Task: estimate the r2SCAN result for Hf3OsCu2 (P4/mmm).
Answer: energetic preference for ferromagnetism over the lowest-lying alternative ordering -12 meV per magnetic atom

Q: What does r2SCAN give for La₂InO₂ (I4/mmm)?
A: The energetic preference for ferromagnetism over the lowest-lying alternative ordering is -26 meV per magnetic atom.

Task: estimate the r2SCAN result for Mn₄FeGa (C2/m).
Answer: energetic preference for ferromagnetism over the lowest-lying alternative ordering -171.2 meV per magnetic atom

Task: estimate the r2SCAN result for BaNdMn₂O₅ (P4/mmm) (remark: 4f moments left out).
Answer: energetic preference for ferromagnetism over the lowest-lying alternative ordering -135 meV per magnetic atom

Task: estimate the r2SCAN result for MnFe4Ga (P3m1).
Answer: energetic preference for ferromagnetism over the lowest-lying alternative ordering 31 meV per magnetic atom

Task: estimate the r2SCAN result for CuV2O6 (P-1) (remark: the magnetic order is undecided).
Answer: energetic preference for ferromagnetism over the lowest-lying alternative ordering -0.3 meV per magnetic atom

Q: What does r2SCAN give for CuIrO₄ (Cmmm)?
A: The energetic preference for ferromagnetism over the lowest-lying alternative ordering is -33.1 meV per magnetic atom.

Task: estimate the r2SCAN result for CoAu₂O₅ (C2).
Answer: energetic preference for ferromagnetism over the lowest-lying alternative ordering 14 meV per magnetic atom

Task: estimate the r2SCAN result for CeIrCd₂ (Cmcm) (remark: the magnetic order is undecided).
Answer: energetic preference for ferromagnetism over the lowest-lying alternative ordering -3.8 meV per magnetic atom